Computed values

According to GGA-PBEsol, Cs3Rb2AuSb2 (space group R-3m, #166) has a formation energy of -0.5 eV per atom.

At the HSE03+SOC level, Rb4SSe (space group P4/mmm, #123) shows an elastic constant C33 of 28.42 GPa, an elastic constant C44 of 6.36 GPa, a Poisson's ratio (Hill average) of 0.295, a longitudinal speed of sound in a polycrystal of 2.913 km/s, a transverse speed of sound in a polycrystal of 1.571 km/s and an elastic Debye temperature of 150.8 K.

According to PET-OMAD-S+D3(BJ) (machine-learned potential), Al2Te5 (space group Cmc21, #36) ((001)-plane biaxial strain: +2%) has a volume of 29 Å³ per atom.

According to r²SCAN, BaZn3In (space group I4mm) has a density of states within about 0.2 eV of the Fermi level of 0.549 states/eV per atom.